Relaxed structures from a DFT study of B on C's site next to Ge on Si's site in SiC (P63mc)

They can include metastable forms and reference structures, such as a clean host or a free molecule. Learned potentials proposed many of the starting structures, and made any amorphous part.

A periodic cell (BC199GeSi199, charge -1), relaxed in r2SCAN:
400
Lattice="15.3893 0 0 -7.6947 13.3275 0 0 0 20.1545" pbc="T T T"
Si 3.072 0.004 0.005
Si 6.155 0.002 0.001
Si 9.233 0.002 0.001
Si 12.316 0.004 0.005
Si 4.618 2.666 -0.001
Si 7.694 2.666 -0.001
Si 10.77 2.666 -0.002
Si -0.001 5.328 0.002
Si 3.081 5.333 -0.001
Si 6.156 5.332 -0.001
Si 9.232 5.332 -0.001
Si 12.308 5.333 -0.001
Si -1.54 7.997 0.001
Si 1.539 7.997 0.001
Si 4.618 7.997 0
Si 7.694 7.999 0
Si 10.771 7.997 0
Si -3.081 10.664 0.002
Si 0 10.663 0.001
Si 3.08 10.664 0.002
Si 6.16 10.663 0.003
Si 9.228 10.663 0.003
C 3.11 -0.001 1.893
C 6.165 0 1.89
C 9.224 0 1.89
C 12.278 -0.001 1.893
C 1.607 2.721 1.867
C 4.629 2.669 1.888
C 7.694 2.667 1.889
C 10.759 2.669 1.888
C 13.781 2.721 1.867
C -3.088 5.346 1.888
C -0.001 5.333 1.891
C 3.087 5.346 1.888
C 6.157 5.332 1.888
C 9.231 5.332 1.888
C -4.613 7.99 1.889
C -1.539 7.997 1.89
C 1.538 7.997 1.89
C 4.612 7.99 1.889
C 7.694 7.994 1.889
C -6.136 10.628 1.89
C 6.135 10.628 1.89
C -3.074 10.66 1.891
C -0.001 10.662 1.89
C 3.073 10.66 1.891
B 7.694 13.274 1.874
Ge -0.001 1.784 2.522
Si 3.088 1.778 2.515
Si 6.159 1.777 2.518
Si 9.229 1.777 2.518
Si 12.3 1.778 2.515
Si 4.618 4.445 2.517
Si 7.694 4.443 2.517
Si 10.77 4.445 2.517
Si -1.555 4.456 2.516
Si 1.554 4.456 2.516
Si -3.081 7.11 2.519
Si 0 7.107 2.519
Si 3.08 7.11 2.519
Si 6.155 7.109 2.517
Si 9.233 7.109 2.517
Si -4.614 9.762 2.518
Si -1.539 9.774 2.519
Si 1.538 9.774 2.519
Si 4.613 9.762 2.518
Si 7.694 9.777 2.517
Si -6.13 12.415 2.527
Si -3.069 12.442 2.518
Si -0.001 12.44 2.519
Si 3.068 12.442 2.518
Si 6.129 12.415 2.527
C 3.076 1.777 4.418
C 6.156 1.777 4.416
C 9.232 1.777 4.416
C 12.312 1.777 4.418
C -1.542 4.445 4.417
C 1.541 4.445 4.417
C 4.617 4.443 4.416
C 7.694 4.443 4.415
C 10.771 4.443 4.416
C -3.078 7.108 4.417
C -0.001 7.108 4.416
C 3.077 7.108 4.417
C 6.155 7.108 4.416
C 9.233 7.108 4.416
C -4.614 9.769 4.418
C -1.538 9.773 4.416
C 1.537 9.773 4.416
C 4.613 9.769 4.418
C 7.694 9.776 4.419
C -6.138 12.429 4.441
C -3.073 12.439 4.418
C -0.001 12.439 4.417
C 3.072 12.438 4.418
C 6.137 12.428 4.441
C -0.001 1.794 4.505
Si 6.155 0 5.038
Si 9.233 0 5.038
Si 4.614 2.664 5.037
Si 7.694 2.665 5.037
Si 10.775 2.664 5.037
Si -3.078 5.331 5.038
Si -0.001 5.329 5.036
Si 3.077 5.331 5.038
Si 6.155 5.332 5.037
Si 9.233 5.332 5.037
Si -4.617 7.997 5.038
Si -1.539 7.996 5.037
Si 1.538 7.996 5.037
Si 4.616 7.997 5.038
Si 7.694 8 5.036
Si -6.152 10.663 5.043
Si -3.079 10.662 5.037
Si -0.001 10.662 5.037
Si 3.077 10.662 5.037
Si 6.151 10.662 5.043
Si -4.616 13.324 5.043
Si 4.615 13.324 5.043
Si 7.694 13.321 5.035
Si -1.541 2.67 5.056
Si 1.54 2.67 5.056
C 3.081 0.002 6.936
C 6.156 0.001 6.93
C 9.232 0.001 6.93
C 12.307 0.002 6.936
C 1.546 2.67 6.945
C 4.618 2.667 6.93
C 7.694 2.666 6.929
C 10.77 2.667 6.93
C 13.842 2.67 6.945
C -0.001 5.331 6.929
C 3.079 5.331 6.93
C 6.155 5.331 6.928
C 9.233 5.331 6.928
C 12.309 5.331 6.93
C -4.618 7.996 6.93
C -1.539 7.996 6.929
C 1.538 7.996 6.929
C 4.616 7.996 6.93
C 7.694 7.995 6.929
C -3.078 10.662 6.929
C -0.001 10.662 6.929
C 3.077 10.662 6.929
C 6.155 10.657 6.936
C 9.234 10.657 6.936
C 7.694 13.323 6.937
Si 1.538 0.887 7.56
Si 4.617 0.89 7.561
Si 7.694 0.889 7.558
Si 10.771 0.89 7.561
Si 13.85 0.887 7.56
Si -0.001 3.554 7.562
Si 3.081 3.555 7.565
Si 6.155 3.554 7.557
Si 9.233 3.554 7.557
Si 12.308 3.555 7.565
Si -1.54 6.219 7.557
Si 1.539 6.219 7.557
Si 4.616 6.22 7.558
Si 7.694 6.22 7.557
Si 10.772 6.22 7.558
Si -3.079 8.885 7.557
Si -0.001 8.885 7.557
Si 3.078 8.885 7.557
Si 6.155 8.884 7.56
Si 9.233 8.884 7.56
Si 7.694 11.549 7.562
Si -4.618 11.551 7.559
Si -1.54 11.551 7.557
Si 1.539 11.551 7.557
Si 4.617 11.551 7.559
C 1.539 0.889 9.458
C 4.618 0.89 9.457
C 7.694 0.889 9.455
C 10.77 0.89 9.457
C 13.849 0.889 9.458
C -0.001 3.555 9.458
C 3.08 3.556 9.46
C 6.156 3.555 9.455
C 9.232 3.555 9.455
C 12.308 3.556 9.46
C -1.54 6.22 9.455
C 1.539 6.22 9.455
C 4.617 6.22 9.455
C 7.694 6.219 9.454
C 10.771 6.22 9.455
C -3.078 8.885 9.454
C -0.001 8.885 9.454
C 3.077 8.885 9.454
C 6.155 8.883 9.457
C 9.233 8.883 9.457
C 7.694 11.549 9.459
C -4.617 11.55 9.456
C -1.539 11.551 9.454
C 1.538 11.551 9.454
C 4.616 11.55 9.456
Si -0.001 0 10.078
Si 3.078 0.001 10.077
Si 6.156 0.001 10.077
Si 9.233 0.001 10.077
Si 12.311 0 10.077
Si -1.54 2.666 10.078
Si 1.539 2.666 10.078
Si 4.618 2.666 10.079
Si 7.694 2.666 10.077
Si 10.77 2.666 10.079
Si -3.079 5.332 10.078
Si -0.001 5.331 10.077
Si 3.078 5.332 10.078
Si 6.155 5.331 10.077
Si 9.233 5.331 10.077
Si -4.618 7.996 10.077
Si -1.54 7.997 10.076
Si 1.539 7.997 10.076
Si 4.616 7.996 10.077
Si 7.694 7.996 10.078
Si -6.156 10.661 10.078
Si -3.078 10.662 10.076
Si -0.001 10.663 10.077
Si 3.077 10.662 10.076
Si 6.155 10.661 10.078
C -0.001 0 11.966
C 3.078 0 11.966
C 6.156 0 11.966
C 9.232 0 11.966
C 12.31 0 11.966
C -1.54 2.666 11.967
C 1.539 2.666 11.967
C 4.617 2.666 11.968
C 7.694 2.666 11.966
C 10.771 2.666 11.968
C -3.079 5.332 11.967
C -0.001 5.333 11.966
C 3.078 5.332 11.967
C 6.155 5.331 11.966
C 9.233 5.331 11.966
C -4.617 7.996 11.966
C -1.539 7.997 11.966
C 1.538 7.997 11.966
C 4.616 7.996 11.966
C 7.694 7.996 11.967
C -6.156 10.662 11.966
C -3.077 10.662 11.965
C -0.001 10.662 11.966
C 3.076 10.662 11.965
C 6.154 10.662 11.966
Si -0.001 1.777 12.596
Si 3.078 1.777 12.597
Si 6.156 1.777 12.597
Si 9.233 1.777 12.597
Si 12.311 1.777 12.597
Si -1.539 4.444 12.596
Si 1.538 4.444 12.596
Si 4.616 4.443 12.597
Si 7.694 4.443 12.597
Si 10.772 4.443 12.597
Si -3.078 7.109 12.597
Si -0.001 7.109 12.597
Si 3.077 7.109 12.597
Si 6.155 7.108 12.597
Si 9.233 7.108 12.597
Si -4.616 9.774 12.596
Si -1.539 9.774 12.597
Si 1.538 9.774 12.597
Si 4.615 9.774 12.596
Si 7.694 9.774 12.597
Si -6.156 12.439 12.596
Si -3.078 12.439 12.596
Si -0.001 12.439 12.597
Si 3.077 12.439 12.596
Si 6.155 12.439 12.596
C -0.001 1.778 14.489
C 3.078 1.778 14.49
C 6.156 1.777 14.492
C 9.232 1.777 14.492
C 12.31 1.778 14.49
C -1.539 4.445 14.489
C 1.538 4.445 14.489
C 4.616 4.443 14.492
C 7.694 4.443 14.492
C 10.772 4.443 14.492
C -3.078 7.109 14.491
C 0 7.109 14.492
C 3.077 7.109 14.491
C 6.155 7.109 14.492
C 9.233 7.109 14.492
C -4.615 9.773 14.489
C -1.539 9.774 14.492
C 1.538 9.774 14.492
C 4.614 9.773 14.489
C 7.694 9.774 14.49
C -6.156 12.439 14.489
C -3.077 12.439 14.49
C -0.001 12.439 14.492
C 3.076 12.439 14.49
C 6.154 12.439 14.489
Si -0.001 0 15.115
Si 3.079 -0.001 15.113
Si 6.155 0 15.116
Si 9.233 0 15.116
Si 12.31 -0.001 15.113
Si -1.539 2.668 15.113
Si 1.538 2.668 15.113
Si 4.616 2.665 15.115
Si 7.694 2.665 15.116
Si 10.772 2.665 15.115
Si -3.078 5.333 15.115
Si -0.001 5.332 15.116
Si 3.077 5.333 15.115
Si 6.155 5.332 15.116
Si 9.233 5.332 15.116
Si -4.617 7.998 15.116
Si -1.539 7.997 15.117
Si 1.538 7.997 15.117
Si 4.616 7.998 15.116
Si 7.694 7.998 15.116
Si -6.154 10.662 15.113
Si -3.078 10.662 15.116
Si 0 10.662 15.117
Si 3.077 10.662 15.116
Si 6.153 10.662 15.113
C -0.001 0 16.997
C 3.081 -0.001 16.996
C 6.156 0 17.004
C 9.232 0 17.004
C 12.307 -0.001 16.996
C -1.54 2.67 16.996
C 1.539 2.67 16.996
C 4.618 2.666 17.001
C 7.694 2.666 17.003
C 10.771 2.666 17.001
C -3.079 5.334 17.001
C -0.001 5.332 17.004
C 3.078 5.334 17.001
C 6.155 5.332 17.003
C 9.233 5.332 17.003
C -4.617 7.997 17.003
C -1.539 7.997 17.005
C 1.538 7.997 17.005
C 4.616 7.997 17.003
C 7.694 7.997 17.003
C -6.152 10.66 16.995
C -3.078 10.662 17.004
C 0 10.662 17.005
C 3.077 10.662 17.004
C 6.151 10.66 16.995
Si 1.544 0.892 17.628
Si 4.616 0.888 17.636
Si 7.694 0.889 17.636
Si 10.773 0.888 17.636
Si 13.845 0.892 17.628
Si -0.001 3.553 17.635
Si 3.079 3.556 17.632
Si 6.155 3.554 17.635
Si 9.233 3.554 17.635
Si 12.309 3.556 17.632
Si -1.539 6.22 17.636
Si 1.538 6.22 17.636
Si 4.616 6.221 17.635
Si 7.694 6.221 17.635
Si 10.772 6.221 17.635
Si -3.079 8.886 17.637
Si 0 8.886 17.637
Si 3.078 8.886 17.637
Si 6.155 8.887 17.635
Si 9.234 8.887 17.635
Si 7.694 11.543 17.625
Si -4.619 11.552 17.636
Si -1.54 11.551 17.637
Si 1.539 11.551 17.637
Si 4.618 11.552 17.636
C 1.552 0.898 19.503
C 4.619 0.889 19.529
C 7.694 0.889 19.53
C 10.769 0.889 19.529
C 13.836 0.898 19.503
C -0.001 3.554 19.53
C 3.086 3.561 19.521
C 6.157 3.556 19.529
C 9.231 3.556 19.529
C 12.303 3.561 19.521
C -1.54 6.22 19.531
C 1.539 6.22 19.531
C 4.618 6.221 19.528
C 7.694 6.22 19.529
C 10.77 6.221 19.528
C -3.078 8.886 19.531
C 0 8.885 19.532
C 3.077 8.886 19.531
C 6.154 8.883 19.528
C 9.235 8.883 19.528
C 7.694 11.529 19.497
C -4.618 11.551 19.531
C -1.539 11.551 19.531
C 1.538 11.551 19.531
C 4.617 11.551 19.531
Si 1.549 2.666 20.148
Si 13.84 2.666 20.148
Si 7.694 13.32 20.125
